First-principles data

1. ordered Hf0.25Ti0.75O2 (No. 71), neutral Hf_Ti defect (site 1 of 2), 36 atoms per supercell: PBEsol calculated widest band gap in the vicinity of the Fermi level 2.084 eV, calculated energy gap between occupied and unoccupied states 2.084 eV
2. RbNaMgO2 (No. 15): SevenNet-l3i5 (machine-learned potential) lowest optical-branch frequency at the BZ center (negative for an imaginary mode) 56.96 cm⁻¹
3. (100)-oriented ScGeTaO6 surface (No. 102), 9.3 Å slab: GAM electron affinity (EA) 4.90 eV
4. InGeS3, Zn_In defect in a sheet, substitution level 1/8: r2SCAN+D3(BJ)-ATM work function Φ 6.44 eV
5. SrInBF6 (P1), sheet, 1 layer: TM (remark: doubtful: it includes the strain energy of another functional's geometry) heat of formation -2.90 eV per atom
6. AuAsS4 (No. 2), Ge_As defect, 16.7% Ge substitution: r2SCAN+D3(BJ) (remark: doubtful) total spin moment m_s of the cell 0.252 Bohr magnetons, largest on-site spin moment 0.064 Bohr magnetons
7. TiCrIr6 (P-6m2), neutral Cr-on-Ir antisite (site 2 of 2), 24-atom cell, from the pure elements: r2SCAN (remark: doubtful: the cells may be in different spin or electronic states, so their differences needn't come from the stated change) ΔE_f 0.21 eV
8. RbGaCr2O8 (C2/m), Nb substituting for Cr, 1 in 6: r2SCAN+rVV10 total spin moment m_s of the cell 1 Bohr magnetons, largest on-site spin moment 0.725 Bohr magnetons
9. (100)-oriented Zr2FeSi2 surface (No. 127), 12.3 Å slab: r2SCAN+rVV10 work function Φ 3.76 eV
10. (101)-oriented Zr5MoRh4 surface (No. 123), 12.9 Å slab: PBEsol average DOS within approximately ±0.2 eV of the Fermi level 0.969 states/eV per atom
11. D022 TaAl3, Hg_Al defect (site 1 of 2), substitution level 1/27: OFR2 (remark: doubtful: it includes the strain energy of another functional's geometry) ΔE_sub 1.43 eV
12. YFe4Si2 (No. 136): HSE06 magnetic moment per atom 1.44 μ_B/atom